Calculated properties

## Ba3Sr4In4 [#71]
r2SCAN meta-GGA results
NN In–In separation: 2.82 Å
shortest Sr–In bond length: 3.39 Å
shortest Ba–In bond length: 3.74 Å

## Ce2BiSbSe2 [#115]
r2SCAN+rVV10 results
shortest Ce–Se bond length: 3.00 Å
shortest Bi–Sb bond length: 3.03 Å

## Ba2Pd6InBi [#12]
r2SCAN meta-GGA results
shortest Pd–In bond length: 2.67 Å
shortest Pd–Bi bond length: 2.70 Å
shortest Ba–Pd bond length: 3.35 Å